TiNb2N3 (Immm, #71), -2% uniaxial strain along [001]
functional: PBE
maximum first-shell Nb–neighbour separation r_max: 2.208 Å
mean transverse normal strain: 0.662 %

NbMoN2 (Cm, #8), +1% biaxial strain in the (001) plane
functional: PBEsol
maximum first-shell Nb–neighbour separation r_max: 2.229 Å
relative change in the (001) interplanar spacing: -0.666 %

ZrNb3Si2Ge2 (Pmm2, #25), -0.8% biaxial strain in the (001) plane
functional: PBEsol
maximum first-shell Nb–neighbour separation r_max: 3.305 Å
relative change in the (001) interplanar spacing: 0.961 %

HfNb3O8 (Immm), -2.4% biaxial strain in the (001) plane
functional: r2SCAN
maximum first-shell Nb–neighbour separation r_max: 2.140 Å
relative change in the (001) interplanar spacing: 0.968 %

ZrTaNbN3 (Imm2, #44)
functional: PBE
maximum first-shell Nb–neighbour separation r_max: 2.318 Å

Pb2BiNbO6 (Amm2, #38), +2% uniaxial strain along [001]
functional: PBE
maximum first-shell Nb–neighbour separation r_max: 1.921 Å
mean transverse normal strain: -0.298 %

Ti5Nb2NiSi8 (Pm, #6), -1% biaxial strain in the (001) plane
functional: PBEsol
maximum first-shell Nb–neighbour separation r_max: 2.746 Å
relative change in the (001) interplanar spacing: 1.126 %

NbW4 (Fmmm, #69)
functional: PBEsol
maximum first-shell Nb–neighbour separation r_max: 2.798 Å